DFT results

1. Cu2InO4Sc (P-31m): DFT-PBE atomic volume 13.6 Å3/atom